Calculated properties

nitrogen substituting for oxygen in amorphous indium gallium zinc oxide (In:Ga:Zn = 1:4:1), O site, first coordination shell in the undefected structure: 3 Ga at 1.80, 1.81, 2.03 Å by DD-PBE0 (remark: a learned potential made the glass; not checked against measurements, and a related check on crystals missed; one site in one model) => ΔE_rxn of O vacancy filling (½N2 reference, charge 0 → -1, E_F = E_C, negative when favored) 0.51 eV, ΔE_rxn of O vacancy filling (½N2 reference, charge +2 → -1, E_F = E_C, negative when favored) -2.80 eV
Cl_O in a-InGaZnO4 (cooling rate 270 K/ps), averaged across sites by DFT-r2SCAN (remark: a learned potential made the glass; not checked against measurements; the sites that gave a value needn't be typical) => ΔE_rxn of O vacancy filling (½Cl2 reference, charge 0 → +1, E_F = E_C, negative when favored) -2.25 eV, ΔE_rxn of O vacancy filling (½Cl2 reference, charge +2 → +1, E_F = E_C, negative when favored) -2.00 eV
nitrogen substituting for oxygen in amorphous indium gallium zinc oxide (In:Ga:Zn = 1:3:2), O site originally coordinated by two Ga at 1.82 and 1.88 Å and one Zn at 1.94 Å by DFT-HSE06 (remark: a learned potential made the glass; not checked against measurements, and a related check on crystals missed; one site in one model) => ΔE_rxn of O vacancy filling (½N2 reference, charge 0 → -1, E_F = E_C, negative when favored) 0.06 eV, ΔE_rxn of O vacancy filling (½N2 reference, charge +2 → -1, E_F = E_C, negative when favored) -1.26 eV
substitutional Cl at the O site in amorphous In2O3, O site originally coordinated by four In atoms at 2.05, 2.11, 2.20 and 2.23 Å by HISS (remark: a learned potential made the glass; not checked against measurements; one site in one model) => ΔE_rxn of O vacancy filling (½Cl2 reference, charge 0 → +1, E_F = E_C, negative when favored) -1.37 eV, ΔE_rxn of O vacancy filling (½Cl2 reference, charge +2 → +1, E_F = E_C, negative when favored) -1.73 eV
nitrogen substituting for oxygen in amorphous indium gallium zinc oxide (In:Ga:Zn = 1:1:2), O site originally coordinated by two Ga at 1.84 and 1.88 Å and one Zn at 1.97 Å by HSE06 (relaxed in HSE06) (remark: a learned potential made the glass; not checked against measurements, and a related check on crystals missed; one site in one model) => ΔE_rxn of O vacancy filling (½N2 reference, charge 0 → -1, E_F = E_C, negative when favored) -0.29 eV, ΔE_rxn of O vacancy filling (½N2 reference, charge +2 → -1, E_F = E_C, negative when favored) 0.41 eV
F on O's site in amorphous In-Ga-Zn oxide (In:Ga:Zn = 3:2:1), at an O site originally bonded to Ga at 1.87 Å, Zn at 2.04 Å, Zn at 2.09 Å, In at 2.10 Å by DD-PBE0 (remark: a learned potential made the glass; not checked against measurements; one site in one model) => ΔE_rxn of O vacancy filling (½F2 reference, charge 0 → +1, E_F = E_C, negative when favored) -4.13 eV, ΔE_rxn of O vacancy filling (½F2 reference, charge +2 → +1, E_F = E_C, negative when favored) -4.80 eV
chlorine substituting for oxygen in amorphous indium gallium zinc oxide (In:Ga:Zn = 3:1:1), O site originally coordinated by two Ga at 1.85 and 1.95 Å and one In at 2.16 Å by DD-PBE0 (remark: a learned potential made the glass; not checked against measurements; one site in one model) => ΔE_rxn of O vacancy filling (½Cl2 reference, charge 0 → +1, E_F = E_C, negative when favored) -2.54 eV, ΔE_rxn of O vacancy filling (½Cl2 reference, charge +2 → +1, E_F = E_C, negative when favored) -0.79 eV
N on O's site in amorphous In-Zn oxide (In:Zn = 1:3), at an O site originally bonded to Zn at 1.92 Å, Zn at 2.15 Å, In at 2.17 Å, In at 2.43 Å by HISS (remark: a learned potential made the glass; not checked against measurements, and a related check on crystals missed; one site in one model; includes a lasting rearrangement of the glass) => ΔE_rxn of O vacancy filling (½N2 reference, charge 0 → -1, E_F = E_C, negative when favored) 0.24 eV, ΔE_rxn of O vacancy filling (½N2 reference, charge +2 → -1, E_F = E_C, negative when favored) -0.19 eV